Computed values

Compound	Symmetry	Case	Functional	Result
strontium disulfide	Immm	in the unit cell of BaS2	DFT-HSE06	calculated minimum direct band gap 2.919 eV
Ba2IrNiO6	Fm-3m	-	TPSS	largest atomic spin magnetic moment 1.679 Bohr magnetons
ordered Mg0.5Zn0.5Se	P-4m2	2/2 SL	DFT-PBEsol	lattice thermal conductivity (κxx + κyy + κzz)/3 at room temperature 10.69 W m-1 K-1; basal-plane (⊥ c) lattice thermal conductivity at room temperature 11.66 W m-1 K-1; lattice thermal conductivity κL along c at room temperature 8.737 W m-1 K-1; average κL at room temperature (isotopically pure) 11.14 W m-1 K-1
Ni2InSn	P63/mmc	-	DFT-HSE06	electronic density of states near the Fermi level (within about 0.2 eV) 0.252 states/eV per atom